PBEsol predicts that a (10-10)-oriented surface of Y₃Ca (P6₃/mmc) (12.6 Å thick film) has a calculated band gap of 0.00 eV.
HSE03 predicts that V₂TiC₂ (R-3m) has a calculated band gap of 0.00 eV.
PBEsol predicts that a (11-20)-oriented surface of AlCu₆Co (R-3m) (8.0 Å thick film) has a density of states within about 0.2 eV of the Fermi level of 0.716 states/eV per atom, a spin polarisation near the Fermi level of -47.03 % and a largest spin moment on one atom of 1.629 μB.
MACE-MPA-0 (machine-learned potential) gives a (100)-oriented surface of AuRh₂Y₂ (P4/mbm) (10.7 Å thick film) a surface energy of 1.35 J/m2.
vdW-DF2 gives a (110)-oriented surface of Mn₂TiSb (Fm-3m) (6.4 Å thick film) (remark: doubtful) a work function of 4.02 eV.
r2SCAN predicts that In₄AuPdSr₂ (Amm2) has a density of states within about 0.2 eV of the Fermi level of 0.382 states/eV per atom.
PET-OMAD-S (machine-learned potential) gives a neutral platinum-on-arsenic antisite (Pt_As) in GaPt₅As (P4/mmm) (28 atoms per supercell, pure elements as reference) a formation energy of 1.76 eV.
PBEsol predicts that a (101)-oriented surface of Sn₃La₆O₂ (I4/mmm) (4.8 Å thick film) has a surface energy of 0.81 J/m2.
PBEsol predicts that a silicon substitutional on arsenic (Si_As) (site 1 of 3) in Al₆GaAs₇ (R3) (on 1 of 28 sublattice sites) has a substitution energy of 1.94 eV.
PBEsol gives KCs₃H₄S₂Se₂ (P1) a volume of 29.4 Å³/atom.
HISS gives Ag₄Pd₅Mg (P4/mmm) a calculated band gap of 0.00 eV.
HSE06 gives an antimony substitutional on sulfur (Sb_S) in ZnHg₂CdS₄ (I-42m) (on 1 of 16 sublattice sites) a calculated gap between filled and empty levels of 0.000 eV and a largest spin moment on one atom of 0.382 μB.
GAM gives a (11-20)-oriented surface of potassium hexafluorophosphate (R-3) (3.7 Å thick film) an ionization potential of 8.94 eV.
HSE06 predicts that an oxygen substitutional on nitrogen (O_N) in SnZr₃N (Cmcm) (on 1 of 6 sublattice sites) has a substitution energy of -1.24 eV.
r2SCAN gives a neutral N vacancy (next to 3 Sc and 3 Y) in Y2Sc5InN8 (C2/m) (32-atom cell, from the pure elements) a formation energy of 4.11 eV.
r2SCAN+SOC predicts that the (10-10) surface of Mg3RhAl3Si2 (P-62m) (5.8 Å film) has a work function of 4.28 eV.